[r2SCAN] InP (P63mc), wurtzite structure, in tension along [10-10], other stresses relaxed: length of the most stretched In–P bond at 12.5% tensile strain = 2.729 Å, length of the most stretched In–P bond at 15% tensile strain = 2.784 Å, length of the most stretched In–P bond at 17.5% tensile strain = 2.850 Å, length of the most stretched In–P bond at 18.4% tensile strain = 2.884 Å, length of the most stretched In–P bond at 20% tensile strain = 2.953 Å, length of the most stretched In–P bond at 22.5% tensile strain = 3.118 Å